Within rev-vdW-DF2, adsorbed CH₃ on Mo(321) (cyclopentadienyl precoverage 2.4 nm⁻²) (simulation cell of 1.67 nm² in the surface plane) (remark: this method missed its lab check on clean surfaces; the layer has a lower arrangement that the search missed) is found to have an E_ad (negative = bound) of -2.40 eV.

Within rev-vdW-DF2, TEAL on bare Cu(100) (molecularly adsorbed at 0.99 per nm²) (remark: the same calculation in r2SCAN+rVV10 missed its lab check; counts from the monomer, though the vapour can be largely dimers) is found to have an energy of adsorption, negative when adsorption is favorable of -1.30 eV.

adsorbed cyclo[CH₂CHCHCH₂CHCHCHCH] on θ-phase CuAl₂(101) with Al/Cu termination was studied in optB88-vdW//rev-vdW-DF2 (remark: the same calculation in rev-vdW-DF2 missed its lab check; the surface itself rearranges), where its E_ad (negative = bound) equals -1.07 eV and its formation energy relative to CH₄(g) and H₂(g) equals 8.29 eV.

Within optB88-vdW//rev-vdW-DF2, AlCl₃* on RuAl(100) (Al-terminated) with 16.7 O per nm² pre-adsorbed (simulation cell of 1.07 nm² in the surface plane) (remark: the same calculation in rev-vdW-DF2 missed its lab check on clean surfaces; the surface itself rearranges; the layer rearranges into a lower form than its reference; it may split as it lands; the layer has a lower arrangement that the search missed) is found to have an E_ad (negative = bound) of -3.21 eV.